Calculated properties

Crystal, Symmetry, Theory, Density of states within about 0.4 eV of the Fermi level [states/eV per atom]
Ge2IrNiPd2, "P21/m, no. 11", LDA, 0.398